Computed values

## H on the O site of o-Hf0.5Zr0.5O2 sandwiched between TiN(111) electrodes having 5.6 more O per nm², at interface 1, 1.9 Å away from the last atomic plane of the electrode, bonded to 2×Hf and 3×Ti, 6.3×10¹³ cm⁻²
HSE06 results
remark: one site in one model; run without spin; only its sign was checked against measurements
electron Schottky barrier shift (positive if the effective work function rises): 0.17 eV

## Ti vacancy in a stack of amorphous HfO2 between TiN(001) electrodes with 5.2 more O per nm², in the interfacial atomic layer of the electrode at interface 1, 5 N and 1 O nearest neighbours, areal density 8.6×10¹³ cm⁻²
LAK results
remark: one site in one model; includes another atom's leaving its site; only its sign was checked against measurements
electron Schottky barrier shift (positive if the effective work function rises): -0.01 eV

## N replacing O in the TiN(001) / a-ZrO2 / TiN(001) stack with 5.2 O atoms per nm² in excess, at interface 1, 2.0 Å away from the last atomic plane of the electrode, bonded to 1×Ti and 2×Zr, 8.6×10¹³ cm⁻²
PBEsol results
remark: one site in one model; only its sign was checked against measurements
electron Schottky barrier shift (positive if the effective work function rises): 0.11 eV

## an O vacancy in a stack of amorphous SiO2 between TiN(001) electrodes with 1.7 more O per nm², 3.9 Å from the electrode's outer plane at interface 1, in the amorphous SiO2, at a site bonded to 2 Si, 8.6×10¹³ per cm²
HSE06 results
remark: one site in one model; only its sign was checked against measurements
electron Schottky barrier shift (positive if the effective work function rises): -0.04 eV

## Ru vacancy in a stack of amorphous SiO2 between Ru(0001) electrodes with 1.1 more O per nm², within the electrode, d = 4.2 Å from interface 1, site with 12 Ru bonds, 10.5×10¹³ cm^-2
r2SCAN results
remark: one site in one model; only its sign was checked against measurements
electron Schottky barrier shift (positive if the effective work function rises): 0.00 eV

## H occupying a lattice O site in a metal/oxide/metal stack of monoclinic HfO2(010) with Mo(110) contacts and a surplus of 5.6 O atoms per nm², at interface 1, 1.8 Å away from the last atomic plane of the electrode, bonded to 2×Hf and 1×Mo, 9.4×10¹³ cm⁻²
r2SCAN results
remark: one site in one model; only its sign was checked against measurements
electron Schottky barrier shift (positive if the effective work function rises): -0.09 eV

## V_O in a TaN(001)/m-HfO2(001)/TaN(001) stack, at interface 2, 1.9 Å away from the last atomic plane of the electrode, bonded to 2×Hf and 1×Ta, 7.5×10¹³ cm⁻²
LAK results
remark: one site in one model; includes another atom's leaving its site; only its sign was checked against measurements
electron Schottky barrier shift (positive if the effective work function rises): -0.06 eV

## Mg_Al point defect in a-Al2O3 sandwiched by Ru(0001) contacts, at interface 1, 2.4 Å away from the last atomic plane of the electrode, bonded to 3×O and 2×Ru, 10.5×10¹³ cm⁻²
LAK results
remark: one site in one model; only its sign was checked against measurements
electron Schottky barrier shift (positive if the effective work function rises): 0.27 eV